Computed values

* alpha-quartz GeO2 (P3_121, No. 152), Cu interstitial migration, path: the lowest for long-range travel along one line, charge +1: hybrid DFT (HSE06) (remark: not checked against measurements) Em 0.14 eV, migration volume (positive if pressure raises the barrier) 1.1 Å³, strain derivative of the migration barrier for biaxial strain in the (001) plane (tensile positive) -8 meV/%, lowest (signed) strain coefficient of the migration energy among orientations, under uniaxial tension along [100] -20 meV/%, (∂Em/∂ε)_max over orientations, uniaxial stress along [100], tension positive 5 meV/%
* Mo(321) surface reaction H* + Al(CH3)* → CH4* + Al*: harmonic transition-state theory on rev-vdW-DF2 (remark: this method missed its lab check on barriers; a lower path, on which other bonds change too, may exist) log10 k_fwd (s⁻¹ per site, unit coverages) at 200 °C -5.7, log10 k_fwd (s⁻¹ per site, unit coverages) at 300 °C -2.2, log10 k_fwd (s⁻¹ per site, unit coverages) at 400 °C 0.2, 300 °C reverse rate constant per site at unit coverages, log10(k/s⁻¹) 1.0